Simulation summary

compound & symmetry & system & theory & remark & result \\
\hline
BaRh2GaAs (barium rhodium gallium arsenide) & I4mm, #107 & point defect Bi_As, 1/5 substitution & r²SCAN & - & electronic density of states near the Fermi level (within about 0.4 eV) 0.345 states/eV per atom \\
Ga4NP2Sb & Pmm2, #25 & point defect V_Ga^{×} (next to 4 P), supercell of 32 atoms & r²SCAN & - & electronic density of states near the Fermi level (within about 0.4 eV) 0.164 states/eV per atom \\
TiIrO4 (titanium iridium oxide) & Pmn21, #31 & point defect V_O^{×} (next to 2 Ir and 1 Ti), supercell of 48 atoms & HSE06 & doubtful: the average over energy may be far from the value at the Fermi level itself, and can even change the other way & electronic density of states near the Fermi level (within about 0.4 eV) 0.219 states/eV per atom \\
La2Pd6BSn & C2/m, #12 & - & HISS & - & electronic density of states near the Fermi level (within about 0.4 eV) 0.400 states/eV per atom \\
Zr4AlC2Sb & P-6m2 & - & LDA & - & electronic density of states near the Fermi level (within about 0.4 eV) 0.424 states/eV per atom \\
Sc10Ge3Te3 & P-62m, #189 & - & HSE06 & - & electronic density of states near the Fermi level (within about 0.4 eV) 0.598 states/eV per atom \\
CoNi7 & Fm-3m & Cu substituting for Ni (next to 12 Ni), 1 in 28 & OFR2 & - & electronic density of states near the Fermi level (within about 0.4 eV) 1.306 states/eV per atom; spin polarization near EF -72.15 %; M_tot per cell 24.35 μB; largest atomic spin magnetic moment 1.773 μB \\
ordered InP0.5Sb0.5 & P3m1, #156 & - & r²SCAN+SOC & - & electronic density of states near the Fermi level (within about 0.4 eV) 0.047 states/eV per atom \\
ZrNi2Si2 (zirconium nickel silicide) & I4/mmm, #139 & - & r²SCAN & - & electronic density of states near the Fermi level (within about 0.4 eV) 0.577 states/eV per atom \\
La4AsTe3 & Cmmm, #65 & point defect Br_Te (site 2 of 2), 1/12 substitution & r²SCAN+SOC & - & electronic density of states near the Fermi level (within about 0.4 eV) 0.542 states/eV per atom \\
Ca3Cu4Si2 (calcium copper silicide) & C2/m, #12 & point defect Si_Cu^{×} (next to 2 Cu and 1 Si), supercell of 27 atoms & vdW-DF3-opt2 & - & electronic density of states near the Fermi level (within about 0.4 eV) 0.436 states/eV per atom \\
Ru2Co7Cu7 & P3m1 & - & HSE06 & - & electronic density of states near the Fermi level (within about 0.4 eV) 0.340 states/eV per atom; spin polarization near EF -12.55 %; largest atomic spin magnetic moment 2.131 μB \\